First-principles data

low-density a-InGaZnO4 model with ρ = 5.53 g·cm⁻³, O atom (neighbours Ga at 1.82 Å (which has 4 O), Zn at 1.86 Å (4 O), Zn at 1.99 Å (3 O); 2.78 Å from the defect) at interstitial H (charge -1; as H on metal; nearest metals Zn at 1.7 Å, Zn at 1.7 Å, Ga at 3.3 Å, Zn at 3.5 Å and In at 3.7 Å)
functional: HSE06 on r2SCAN geometries
remark: such values missed their lab check; a learned potential made the glass; usually not the lowest form at this charge
quadrupole coupling C_Q of ¹⁷O: 4.66 MHz
field-gradient asymmetry η: 0.03